First-principles data

Sb-substituted R3m InGaZnO$_4$ (In-site fraction 4%, dopant density 4.9×10²⁰ cm⁻³) (crystal with separate Ga and Zn layers, neutral dopants in a periodic supercell, undoped r2SCAN lattice parameters, without SOC) was studied in TASK on r²SCAN geometries (remark: not checked against measurements), where its computed centroid of the Sb s-derived gap state above the VBM equals 1.81 eV, its computed Sb-s impurity band bottom relative to E$_V$ equals 1.72 eV, its computed upper edge of the Sb s impurity band in the gap, above the VBM equals 1.83 eV, its occupancy of the Sb s gap level equals 100 % and its percentage of the Sb s defect level within the gap projected onto Sb equals 32 %.